Computed values

[GGA-PBEsol] a-SiO₂ surface at a coverage of 4.1 OH/nm², band of the rock of CH3 bonded to C (mixed with the C-C stretch of CH3 bonded to C; the 2nd highest in wavenumber of 3 such; one mode per cell) at the reacting site after the step O-H* + SiMe3(OEt) → O-SiMe2(OEt)* + CH4, cell area 1.5 nm² (remark: not checked against measurements; one small patch, and a learned potential made the glass; the product may have lower forms; rough, from few k-points): infrared band strength per cell, summed over the two in-plane axes = 49 km/mol
[r2SCAN-D4/SMD//B3LYP-D4] the aqueous cleavage of the Si-C bond of SiF3-CH=CH2 (a cluster model of a low-k film, as made or after a plasma) by F⁻, 3 further explicit waters, etchant at 1 mol/L, an alternative to the lowest path found, associative path (remark: this method missed its lab check; rough, as a constrained structure stands in for a saddle): Gibbs free energy barrier at 25 °C (largest rise from the reactants or any preceding minimum) = 100.1 kJ/mol
[PBEsol at r2SCAN's lattice] wurtzite ZnO (space group P63mc), S on O's site, charge 0, C3v symmetry, local vibrational mode: the 2nd highest of 2, mainly a stretch of Zn-S, in a phonon gap (remark: its lab check passed, but had no case like this): harmonic vibrational wavenumber = 346 cm-1
[transition-state theory on RPBE with PBEsol's prefactor] a single Cr adatom at an A step (with a square microfacet) of Pd(111) (remark: the same calculation in r2SCAN+rVV10 missed its lab check on barriers; the slab's magnetism may be an artefact): hopping rate per path for step descent at 25 °C = 3500 s⁻¹, hopping rate per path for step descent at 100 °C = 210000 s⁻¹, hopping rate per path for step descent at 250 °C = 2.2e+07 s⁻¹, hopping rate per path for step descent at 400 °C = 2.9e+08 s⁻¹